DFT results

| compound | space group | theory | theoretical Eg [eV] |
|---|---|---|---|
| K2ZnSb4 | I-42d | DFT-HSE06 | 1.12 |